DFT results

We ran rev-vdW-DF2 on cyclo-C(CHCH$_{3}$)CHCHCHCH–Ni adsorbed on the Al termination of NiAl(100) and found that its shortest Ni–Al bond length between adsorbate and surface is 2.31 Å, its shortest bond from adsorbate Ni to surface Ni is 2.64 Å, its shortest C–Al bond length between adsorbate and surface is 2.10 Å, its longest intra-adsorbate C-C bond length is 1.54 Å and its largest Ni-C bond length inside the adsorbate is 2.29 Å.